Calculated properties

| compound | space group | case | theory | result |
|---|---|---|---|---|
| Ge3Sb4 | R-3m, #166 | - | rev-vdW-DF2 | ΔEf 0.12 eV atom⁻¹ |
| CoSb3Zr5 | P63/mcm, #193 | - | PBEsol | calculated E_gap 0.00 eV |
| Ba2NbO6Tl | Fm-3m, #225 | - | G₀W₀@r2SCAN, with spin-orbit coupling where it matters, averaged at 300 K, over all directions | average electron effective mass (G0W0) 0.32 mₑ |
| CsK2P | P63mc | (10-10) surface | r2SCAN+rVV10 | surface formation energy 0.24 J m-2 |
| B3Re2 | R-3m, #166 | - | r2SCAN+rVV10 | ΔEf -0.28 eV atom⁻¹ |
| In4S3 | Pnnm | - | TASK | calculated Eg,dir^TASK − Eg,fund^TASK 0.00 eV |
| CsIn3S5 | P21/c, #14 | - | r2SCAN+rVV10 | B0 18 GPa |
| B3O2F5 | P21 | - | r2SCAN | magnetic moment per atom 0.00 Bohr magnetons per atom |
| Mg3BiN | P63/mmc | - | r2SCAN | B0 75 GPa |
| KLa2CuO4 | P-3m1 | - | r2SCAN+U | B0 81 GPa |
| ordered ZnSnSb1.5As0.5 | C2, #5 | (2 0 -1) face | r2SCAN+rVV10 | surface formation energy 0.72 J m-2 |
| Co4Cr2O9 | P-3c1, #165 | - | HSE06 | calculated minimum direct band gap 3.68 eV |